compound  symmetry  system  method  result
Rh3O4  Fd-3m  on the lattice of Co3O4  DFT-PBE  mean distance to the nearest neighbour 1.916 Å; mean distance from the Rh site to its first shell of neighbours 1.932 Å
ordered Ge0.5Si0.5O2  P21  -  MS2  calculated band gap 4.36 eV
Ba3BPO3  P63/mmc  under biaxial strain of +1% in the (0001) plane  DFT-r2SCAN  calculated smallest direct gap 1.973 eV
SnSi4Ge5  Imm2  -  SevenNet-0 (machine-learned potential)  bulk modulus 63 GPa